Calculated properties

Formula & Space group & System & Theory & Result & lab value \\
\hline
cuprite (dicopper oxide) & - & uniaxial strain ε = +1% along [001] & GGA-PBEsol & volumetric mass density 6.266 g/cm3; mean nearest-neighbour (NN) spacing 1.833 angstrom; smallest first-neighbour distance of oxygen 1.833 angstrom; longest O bond length in the first coordination shell 1.833 angstrom; average transverse strain -0.471 % & unstrained Cu2O (cubic, Pn-3m): density = 6 g/cm³ (298 K) \\
MgGeP2 & R-3m & - & r²SCAN & volumetric mass density 3.731 g/cm3; mean nearest-neighbour (NN) spacing 2.565 angstrom; a 3.594 angstrom; c 18.96 angstrom; average distance from the P site to its 6 nearest neighbors 2.611 angstrom & MgGeP2 (sphalerite, F-43m): density = 2.92 g/cm³ (298 K, X-ray) \\